First-principles data

Crystal & Symmetry & Functional & Elastic stiffness constant C44 [GPa] & Maximum phonon frequency at Γ (simulation cell) [cm^-1] & Mixing enthalpy with respect to I4mm TaGeSi and I4mm MoGeSi [meV atom⁻¹] \\
\hline
tetragonal TaMo3Ge4Si4 & No. 107 & MACE-MPA-0 (machine-learned potential) & 123.0 & 316.7 & -0.861 \\